In₂O₃ (amorphous), O atom (bonded to 4 In; to 3 In without the defect; 3.06 Å from the defect) at interstitial H (charge -1; as a hydroxyl; nearest metals In at 2.6 Å, In at 2.7 Å, In at 2.7 Å, In at 2.9 Å and In at 2.9 Å) / LAK on r²SCAN geometries (remark: such values missed their lab check; a learned potential made the glass; metals trap two of the electrons, and in HSE06 such forms are almost never as stable as charge +1; includes a lasting rearrangement of the glass) / electric quadrupole coupling constant C_Q of the O-17 nucleus 1.27 MHz
amorphous mixed oxide of indium, gallium and zinc in the atomic proportions 2:1:2, O atom (bonded to 2 In and 1 Zn at 1.92 to 2.21 Å), defect-free, melt-quenched sample 5 / r²SCAN with semicore states (remark: such values missed their lab check; a learned potential made the glass) / electric quadrupole coupling constant C_Q of the O-17 nucleus 2.29 MHz
amorphous In-Zn oxide (In:Zn = 2:1), O atom (bonded to 4 In; 3.53 Å from the defect) (the lower in coupling of 2 such) at interstitial H (charge +1; as a hydroxyl; nearest metals In at 2.6 Å, In at 2.7 Å, In at 2.8 Å, In at 2.9 Å and In at 3.0 Å) / r2SCAN (remark: such values missed their lab check; a learned potential made the glass) / electric quadrupole coupling constant C_Q of the O-17 nucleus 1.18 MHz / electric field gradient asymmetry parameter 0.40
In-Zn-O in the amorphous phase (In:Zn at. ratio 1:3), O atom (bonded to 2 In and 1 Zn; 3.81 Å from the defect) at interstitial H (charge -1; as a hydroxyl; nearest metals Zn at 2.3 Å, Zn at 2.4 Å, Zn at 2.4 Å, In at 2.7 Å and Zn at 2.8 Å) / HSE06 on r²SCAN geometries (remark: such values missed their lab check; a learned potential made the glass; it may ionize in a larger cell; metals trap two of the electrons, and in HSE06 such forms are almost never as stable as charge +1; includes a lasting rearrangement of the glass) / electric quadrupole coupling constant C_Q of the O-17 nucleus -4.20 MHz
amorphous Ga-Zn oxide (Ga:Zn = 5:1), O atom (bonded to 2 Ga; 3.81 Å from the defect) at an O vacancy (charge +2; the missing O was bonded to 3 Ga; nearest metals Ga at 1.6 Å, Ga at 2.2 Å, Ga at 2.6 Å, Ga at 3.3 Å and Ga at 3.4 Å) / LAK on r²SCAN geometries (remark: such values missed their lab check; a learned potential made the glass; includes a lasting rearrangement of the glass) / electric quadrupole coupling constant C_Q of the O-17 nucleus 4.63 MHz
Ga-Zn-O in the amorphous phase (Ga:Zn at. ratio 1:1), O atom (bonded to 3 Ga; to 2 Ga without the defect; 2.61 Å from the defect) at interstitial H (charge -1; as H on metal; nearest metals Ga at 1.5 Å, Zn at 2.1 Å, Ga at 2.7 Å, Zn at 2.9 Å and Ga at 3.1 Å) / r2SCAN (remark: such values missed their lab check; a learned potential made the glass; usually not the lowest form at this charge; the sign means little, as η is near 1) / electric quadrupole coupling constant C_Q of the O-17 nucleus 3.23 MHz / electric field gradient asymmetry parameter 0.97
amorphous mixed oxide of indium, gallium and zinc in the atomic proportions 1:3:2, O atom (bonded to 2 In and 2 Zn; 2.87 Å from the defect) at an O vacancy (charge +2; the missing O was bonded to 1 In and 2 Ga; nearest metals In at 2.2 Å, Ga at 2.4 Å, Ga at 2.8 Å, Ga at 2.9 Å and Zn at 3.0 Å) / HSE06 on r²SCAN geometries (remark: such values missed their lab check; a learned potential made the glass) / electric quadrupole coupling constant C_Q of the O-17 nucleus -1.94 MHz
amorphous mixed oxide of indium, gallium and zinc in the atomic proportions 4:1:1, O atom (bonded to 3 In; 3.65 Å from the defect) at an O vacancy (charge +2; the missing O was bonded to 4 In; nearest metals In at 2.0 Å, In at 2.6 Å, In at 2.6 Å, In at 2.7 Å and In at 3.6 Å) / LAK on r²SCAN geometries (remark: such values missed their lab check; a learned potential made the glass; includes a lasting rearrangement of the glass) / electric quadrupole coupling constant C_Q of the O-17 nucleus 3.92 MHz
amorphous mixed oxide of indium, gallium and zinc in the atomic proportions 2:1:3, O atom (bonded to 2 In and 2 Zn; 3.08 Å from the defect) at an O vacancy holding two H (charge +2; as one H on metal and a hydroxyl; the missing O was bonded to 3 In and 1 Zn; nearest metals In at 2.0 Å, Zn at 2.3 Å, In at 2.4 Å, In at 2.8 Å and Zn at 2.8 Å) / HSE06 on r²SCAN geometries (remark: such values missed their lab check; a learned potential made the glass) / electric quadrupole coupling constant C_Q of the O-17 nucleus -2.34 MHz
Ga-Zn-O in the amorphous phase (Ga:Zn at. ratio 1:2), O atom (bonded to 4 Zn; 3.51 Å from the defect) at an O vacancy holding two H (charge +2; as one H on metal and a hydroxyl; the missing O was bonded to 2 Ga and 1 Zn; nearest metals Ga at 1.9 Å, Ga at 1.9 Å, Ga at 2.9 Å, Zn at 3.0 Å and Zn at 3.3 Å) / HSE06 on r²SCAN geometries (remark: such values missed their lab check; a learned potential made the glass) / electric quadrupole coupling constant C_Q of the O-17 nucleus 1.92 MHz
amorphous In-Ga oxide (In:Ga = 1:1), O atom (bonded to 2 In and 1 Ga; 2.59 Å from the defect) at an O vacancy holding one H (charge -1; as H on metal; the missing O was bonded to 2 In and 2 Ga; nearest metals Ga at 1.9 Å, In at 2.1 Å, In at 2.2 Å, Ga at 2.3 Å and Ga at 3.6 Å) / r2SCAN (remark: such values missed their lab check; a learned potential made the glass; metals trap two of the electrons, and in HSE06 such forms are almost never as stable as charge +1) / electric quadrupole coupling constant C_Q of the O-17 nucleus 5.47 MHz / electric field gradient asymmetry parameter 0.21
amorphous In-Ga oxide (In:Ga = 1:5), O atom (bonded to 3 Ga; 3.32 Å from the defect) at interstitial H (charge +1; as a hydroxyl; nearest metals Ga at 2.4 Å, Ga at 2.5 Å, Ga at 2.6 Å, Ga at 2.8 Å and Ga at 3.1 Å) / r2SCAN (remark: such values missed their lab check; a learned potential made the glass; includes a lasting rearrangement of the glass) / electric quadrupole coupling constant C_Q of the O-17 nucleus 6.40 MHz / electric field gradient asymmetry parameter 0.21
amorphous mixed oxide of indium, gallium and zinc in the atomic proportions 3:1:1, O atom (bonded to 2 In and 1 Ga; 2.77 Å from the defect) at an O vacancy (charge 0; the missing O was bonded to 3 In and 1 Zn; nearest metals In at 1.8 Å, In at 2.1 Å, Zn at 2.4 Å, In at 2.4 Å and Ga at 2.9 Å) / HSE06 on r²SCAN geometries (remark: such values missed their lab check; a learned potential made the glass) / electric quadrupole coupling constant C_Q of the O-17 nucleus 5.70 MHz
In-Ga-O in the amorphous phase (In:Ga at. ratio 2:1), O atom (bonded to 1 In and 2 Ga; 3.41 Å from the defect) at interstitial H (charge +1; as a hydroxyl; nearest metals In at 2.6 Å, Ga at 2.6 Å, In at 2.7 Å, In at 2.8 Å and In at 3.5 Å) / HSE06 on r²SCAN geometries (remark: such values missed their lab check; a learned potential made the glass) / electric quadrupole coupling constant C_Q of the O-17 nucleus 4.91 MHz
amorphous mixed oxide of indium, gallium and zinc in the atomic proportions 1:1:4, O atom (bonded to 1 In, 1 Ga and 2 Zn; 2.79 Å from the defect) at interstitial H (charge +1; as a hydroxyl; nearest metals Zn at 2.4 Å, Zn at 2.4 Å, Zn at 2.4 Å, Zn at 2.6 Å and In at 2.7 Å) / r2SCAN (remark: such values missed their lab check; a learned potential made the glass; includes a lasting rearrangement of the glass) / electric quadrupole coupling constant C_Q of the O-17 nucleus -3.44 MHz / electric field gradient asymmetry parameter 0.64
Ga-Zn-O in the amorphous phase (Ga:Zn at. ratio 2:1), O atom (bonded to 2 Ga and 1 Zn; 3.89 Å from the defect) at interstitial H (charge -1; as H on metal; nearest metals Ga at 1.6 Å, Zn at 1.8 Å, Ga at 2.9 Å, Ga at 3.2 Å and Zn at 3.2 Å) / LAK on r²SCAN geometries (remark: such values missed their lab check; a learned potential made the glass; usually not the lowest form at this charge) / electric quadrupole coupling constant C_Q of the O-17 nucleus 4.38 MHz
In-Zn-O in the amorphous phase (In:Zn at. ratio 1:2), O atom (bonded to 2 In and 2 Zn; 3.36 Å from the defect) (the lower in coupling of 2 such) at an O vacancy (charge +2; the missing O was bonded to 2 In and 2 Zn; nearest metals Zn at 2.3 Å, Zn at 2.3 Å, In at 2.7 Å, In at 3.0 Å and Zn at 3.0 Å) / r2SCAN (remark: such values missed their lab check; a learned potential made the glass; the sign means little, as η is near 1) / electric quadrupole coupling constant C_Q of the O-17 nucleus 0.95 MHz / electric field gradient asymmetry parameter 0.98
Ga₂O₃ (amorphous), O atom (bonded to 4 Ga; 3.87 Å from the defect) at an O vacancy (charge +2; the missing O was bonded to 3 Ga; nearest metals Ga at 1.6 Å, Ga at 2.1 Å, Ga at 2.2 Å, Ga at 3.1 Å and Ga at 3.3 Å) / HSE06 on r²SCAN geometries (remark: such values missed their lab check; a learned potential made the glass; includes a lasting rearrangement of the glass) / electric quadrupole coupling constant C_Q of the O-17 nucleus 3.89 MHz
amorphous In-Ga oxide (In:Ga = 1:2), O atom (bonded to 3 Ga; 3.56 Å from the defect) at interstitial H (charge +1; as a hydroxyl; nearest metals Ga at 2.5 Å, Ga at 2.7 Å, Ga at 2.7 Å, In at 2.7 Å and Ga at 3.3 Å) / r2SCAN (remark: such values missed their lab check; a learned potential made the glass) / electric quadrupole coupling constant C_Q of the O-17 nucleus 6.63 MHz / electric field gradient asymmetry parameter 0.40
amorphous In-Ga-Zn oxide (In:Ga:Zn = 1:4:1), O atom (bonded to 1 In and 2 Ga; 2.97 Å from the defect) at an O vacancy (charge 0; the missing O was bonded to 3 Ga; nearest metals Ga at 1.5 Å, Ga at 1.7 Å, Ga at 2.5 Å, Ga at 3.3 Å and Ga at 3.5 Å) / LAK on r²SCAN geometries (remark: such values missed their lab check; a learned potential made the glass) / electric quadrupole coupling constant C_Q of the O-17 nucleus 4.88 MHz
amorphous mixed oxide of indium, gallium and zinc in the atomic proportions 5:1:6, O atom (bonded to 1 In, 1 Ga and 2 Zn; 3.01 Å from the defect) at an O vacancy holding one H (charge -1; as H on metal; the missing O was bonded to 4 Zn; nearest metals Zn at 1.8 Å, Zn at 1.9 Å, Zn at 2.1 Å, Zn at 2.1 Å and Ga at 3.5 Å) / r2SCAN (remark: such values missed their lab check; a learned potential made the glass; it may ionize in a larger cell; metals trap two of the electrons, and in HSE06 such forms are almost never as stable as charge +1) / electric quadrupole coupling constant C_Q of the O-17 nucleus 1.87 MHz / electric field gradient asymmetry parameter 0.82
amorphous mixed oxide of indium, gallium and zinc in the atomic proportions 10:1:1, O atom (bonded to 2 In, 1 Ga and 1 Zn; 3.03 Å from the defect) at an O vacancy (charge 0; the missing O was bonded to 3 In and 1 Ga; nearest metals Ga at 1.7 Å, In at 1.9 Å, In at 2.4 Å, In at 2.9 Å and In at 3.5 Å) / HSE06 on r²SCAN geometries (remark: such values missed their lab check; a learned potential made the glass) / electric quadrupole coupling constant C_Q of the O-17 nucleus 3.29 MHz
amorphous mixed oxide of indium, gallium and zinc in the atomic proportions 3:2:1, O atom (bonded to 1 In, 1 Ga and 1 Zn; 3.56 Å from the defect) at an O vacancy (charge 0; the missing O was bonded to 3 In; nearest metals In at 1.9 Å, In at 1.9 Å, In at 2.5 Å, In at 3.0 Å and Ga at 3.4 Å) / HSE06 on r²SCAN geometries (remark: such values missed their lab check; a learned potential made the glass) / electric quadrupole coupling constant C_Q of the O-17 nucleus 6.42 MHz
amorphous In-Zn oxide (In:Zn = 1:1), O atom (bonded to 2 In and 1 Zn; to 3 In and 1 Zn without the defect; 2.40 Å from the defect) at interstitial H (charge -1; as a hydroxyl; nearest metals In at 2.6 Å, In at 2.7 Å, In at 3.2 Å, In at 3.2 Å and In at 3.4 Å) / HSE06 on r²SCAN geometries (remark: such values missed their lab check; a learned potential made the glass; it may ionize in a larger cell; metals trap two of the electrons, and in HSE06 such forms are almost never as stable as charge +1) / electric quadrupole coupling constant C_Q of the O-17 nucleus 3.44 MHz
In-Zn-O in the amorphous phase (In:Zn at. ratio 5:1), O atom (bonded to 4 In; 2.82 Å from the defect) at interstitial H (charge -1; as a hydroxyl; nearest metals Zn at 2.6 Å, In at 2.6 Å, In at 2.7 Å, In at 2.8 Å and In at 2.8 Å) / HSE06 on r²SCAN geometries (remark: such values missed their lab check; a learned potential made the glass; it may ionize in a larger cell; metals trap two of the electrons, and in HSE06 such forms are almost never as stable as charge +1; includes a lasting rearrangement of the glass) / electric quadrupole coupling constant C_Q of the O-17 nucleus 3.89 MHz
amorphous In-Ga-Zn oxide (In:Ga:Zn = 2:3:1), O atom (bonded to 1 In and 2 Ga at 1.85 to 2.19 Å), defect-free, quenched sample 3 / r²SCAN with semicore states (remark: such values missed their lab check; a learned potential made the glass) / electric quadrupole coupling constant C_Q of the O-17 nucleus 5.78 MHz
In-Ga-O in the amorphous phase (In:Ga at. ratio 3:1), O atom (bonded to 2 In and 1 Ga; 3.28 Å from the defect) at an O vacancy with one H 3.2 Å away (charge -1; as H on metal; the missing O was bonded to 4 In; the metals nearest to the vacant site are In at 1.8 Å, In at 1.8 Å, In at 2.4 Å, In at 3.8 Å and In at 3.8 Å) / HSE06 on r²SCAN geometries (remark: such values missed their lab check; a learned potential made the glass; metals trap two of the electrons, and in HSE06 such forms are almost never as stable as charge +1) / electric quadrupole coupling constant C_Q of the O-17 nucleus 5.18 MHz
Ga-Zn-O in the amorphous phase (Ga:Zn at. ratio 1:5), O atom (bonded to 1 Ga and 2 Zn; 2.75 Å from the defect) at an O vacancy holding one H (charge +1; as H on metal; the missing O was bonded to 1 Ga and 3 Zn; nearest metals Ga at 1.7 Å, Zn at 2.0 Å, Zn at 2.3 Å, Zn at 2.4 Å and Zn at 3.4 Å) / HSE06 on r²SCAN geometries (remark: such values missed their lab check; a learned potential made the glass) / electric quadrupole coupling constant C_Q of the O-17 nucleus 4.96 MHz
In-Zn-O in the amorphous phase (In:Zn at. ratio 1:5), O atom (bonded to 4 Zn; to 5 Zn without the defect; 3.51 Å from the defect) at interstitial H (charge +1; as a hydroxyl; nearest metals Zn at 2.4 Å, Zn at 2.6 Å, Zn at 2.6 Å, Zn at 2.8 Å and Zn at 2.9 Å) / HSE06 on r²SCAN geometries (remark: such values missed their lab check; a learned potential made the glass; includes a lasting rearrangement of the glass) / electric quadrupole coupling constant C_Q of the O-17 nucleus -1.96 MHz
amorphous InGaZnO4 (cooled at 3 K/ps), O atom (bonded to 2 In, 1 Ga and 1 Zn at 1.83 to 2.33 Å), defect-free, quenched sample 6 / LAK on r²SCAN geometries (remark: such values missed their lab check; a learned potential made the glass) / electric quadrupole coupling constant C_Q of the O-17 nucleus -2.51 MHz
amorphous mixed oxide of indium, gallium and zinc in the atomic proportions 1:3:6, O atom (bonded to 4 Zn at 1.89 to 2.05 Å), defect-free, melt-quenched sample 7 / r²SCAN with semicore states (remark: such values missed their lab check; a learned potential made the glass) / electric quadrupole coupling constant C_Q of the O-17 nucleus -1.93 MHz